Simulation summary

triclinic Sc₃In₃Sb₂Te₄ in P-1 by SevenNet-l3i5 (machine-learned potential) (remark: doubtful: the cell and its end members may not have kept one structure) → ΔH_mix relative to Sc₃SbTe₂ (C2/c) and In₃SbTe₂ (C2/c) -7.319 meV per atom